First-principles data

In2LuNi (Cmcm, orthorhombic) by r2SCAN meta-GGA → net moment 0.00 μB/atom